{"formula": "In3N2P", "sg": "Cc, monoclinic", "case": "neutral O_i defect, 36-atom host supercell, chemical potentials taken from the elemental phases", "xc": "DFT (PBEsol)", "E_f [eV]": -1.1}
{"formula": "LaZnSi", "sg": "I-4m2, tetragonal", "case": "neutral La_i defect, 30-atom host supercell, chemical potentials taken from the elemental phases", "xc": "HSE06 hybrid DFT", "remark": "doubtful: it includes the strain energy of another functional's geometry", "E_f [eV]": 3.3}
{"formula": "TiIr4Zn2Ga", "sg": "P4/mmm, tetragonal", "case": "neutral V_Ga defect, 32-atom host supercell, chemical potentials taken from the elemental phases", "xc": "MACE-MPA-0 (machine-learned potential)", "E_f [eV]": 2.9}
{"formula": "Si6GeSn5", "sg": "Cm, monoclinic", "case": "neutral Ge_Si defect (site 3 of 6), 36-atom host supercell, chemical potentials taken from the elemental phases", "xc": "r2SCAN meta-GGA", "E_f [eV]": -0.2}
{"formula": "K2NaCdF6", "sg": "I4/m, tetragonal", "case": "neutral H_i defect, 30-atom host supercell, chemical potentials taken from the elemental phases", "xc": "OFR2", "remark": "doubtful: it includes the strain energy of another functional's geometry", "E_f [eV]": -3.1}
{"formula": "Zr8Al2C3N3", "sg": "P-3m1, trigonal", "case": "neutral V_Al defect, 48-atom host supercell, chemical potentials taken from the elemental phases", "xc": "vdW-DF-C09", "remark": "doubtful: it includes the strain energy of another functional's geometry", "E_f [eV]": 3.2}
{"formula": "Sc2Pt3Al", "sg": "R-3m", "case": "neutral Sc-on-Al antisite, 24-atom cell, from the pure elements", "xc": "r2SCAN meta-GGA", "E_f [eV]": 0.8}
{"formula": "Sr2ZnGa4Al3", "sg": "P-4m2, tetragonal", "case": "neutral Al_Ga defect (site 1 of 3), 30-atom host supercell, chemical potentials taken from the elemental phases", "xc": "MACE-MPA-0 (machine-learned potential)", "E_f [eV]": 0.2}